Task: estimate the PBE result for the (11-20) surface of B2NP (P3m1) (4.3 Å film).
Answer: surface energy per unit area 0.44 J/m2

Task: estimate the optB88-vdW result for the (100) facet of tetragonal zirconium oxide (3.6 Å thick layer).
Answer: surface energy per unit area 1.20 J/m2
When ZrO2 (tetragonal, P42/nmc) is measured, the mean surface energy is 0.9 J/m² (powder, nanostructure, surface enthalpy, nanocrystalline, area from XRD crystallite size, oxide melt solution calorimetry).

Task: estimate the PBEsol result for a sheet of GeP (germanium monophosphide) (C2/m, monoclinic) (2 ML).
Answer: ionization energy 4.92 eV

Task: estimate the PBEsol result for HfZrGeSiO8 (Pm).
Answer: reciprocal of the direction-averaged inverse hole effective mass 1.800 m₀

Task: estimate the HSEsol result for a sheet of InBiBr6.
Answer: ionization energy 7.78 eV

Q: What does LDA give for Co3Cu2 (Immm, orthorhombic)?
A: The DOS near E_F (about ±0.2 eV) is 1.067 states/eV per atom, the spin polarization near the Fermi level is -65.39 % and the largest on-site spin moment is 1.456 Bohr magnetons.

Task: estimate the rev-vdW-DF2 result for Ge substituting for Si (site 4 of 4) in HfTi3Si4 (Pm) (12.5% Ge).
Answer: DOS near E_F (about ±0.4 eV) 0.400 states/eV per atom

Q: What does r²SCAN+D4 give for Bi3SbS2Te4 (Cm, monoclinic)?
A: The reciprocal of the direction-averaged inverse hole effective mass is 0.192 m₀.

Q: What does r2SCAN give for the (110) facet of Na2HgO2 (I4/mmm, tetragonal) (9.8 Å thick layer) (remark: doubtful: it includes the strain energy of another functional's geometry)?
A: The surface energy per unit area is 0.34 J/m2.

Q: What does LDA give for ZrSeTe (P3m1, trigonal)?
A: The DOS near E_F (about ±0.2 eV) is 0.260 states/eV per atom and the Fermi velocity averaged over the Fermi surface is 4.277 10⁵ m/s.

Task: estimate the MACE-MPA-0 (machine-learned potential) result for Na2GeTeO6 (R3, rhombohedral).
Answer: enthalpy of formation -1.70 eV/atom

Q: What does rev-vdW-DF2 give for vanadium on a lattice site in bcc columbium (on 1 of 32 sublattice sites)?
A: The DOS near E_F (about ±0.4 eV) is 1.414 states/eV per atom.